Calculated properties

Formula  System  Theory  Remark  Total electron-impact ionization cross section at 10 eV [Å²]  Total electron-impact ionization cross section at 12 eV [Å²]  Total electron-impact ionization cross section at 15 eV [Å²]  Total electron-impact ionization cross section at 20 eV [Å²]  Total electron-impact ionization cross section at 30 eV [Å²]  Total electron-impact ionization cross section at 50 eV [Å²]
gaseous La(vinyl)Cl2  name: dichloro(vinyl)lanthanum  binary-encounter-Bethe (BEB) theory on Hartree-Fock orbitals with an ωB97M-V threshold  not checked against measurements; Hartree-Fock's electronic state may differ from DFT's  0.0673  0.575  3.10  6.92  11.7  15.6